DFT results

According to B3LYP-D4/C-PCM with no outer waters, aqueous [Mn(NH3)4(H2O)2]²⁺ (octahedral, sextet) has a shortest bond length from Mn to ammonia of 2.257 Å, a longest bond length from Mn to ammonia of 2.262 Å, a d_min(Mn–OH2) of 2.321 Å and a d_max(Mn–OH2) of 2.326 Å.